DFT results

When a Si vacancy near the interface of HfO2/SiO2 on Si0.75Ge0.25(001) strained in-plane to Si (3.1 Å deep in Si0.75Ge0.25, measured from interface 4 (lower (001) face of Si0.75Ge0.25 against SiO2), 2 Ge + 2 Si neighbours) is calculated with HSE06 (remark: one site in one model; one charge is only metastable; a nearby site is lower; a lower state of another sort isn't counted; not converged with the cell's size; this method missed its lab check), the trap energy ET − Ev in Si0.75Ge0.25 band-edge reference, vertical transition +1 → 0 is 0.19 eV, the lattice relaxation energy following the vertical +1 → 0 transition is 0.23 eV and the ΔQ (+1/0) is 7.5 amu^½ Å.

We ran HSE06 on Cu on Si's site near the interface of pseudomorphic Si0.75Ge0.25 on Si(001) (2.0 Å deep on the Si side of interface 1, 4 Si bonds at the site) (remark: one site in one model) and found that its trap energy ET − Ev in Si0.75Ge0.25 band-edge reference, vertical transition 0 → -1 is 0.38 eV, its lattice relaxation energy following the vertical 0 → -1 transition is 0.15 eV, its trap energy ET − Ev in Si0.75Ge0.25 band-edge reference, vertical transition -1 → 0 is 0.09 eV, its lattice relaxation energy following the vertical -1 → 0 transition is 0.14 eV and its ΔQ (0/-1) is 2.4 amu^½ Å.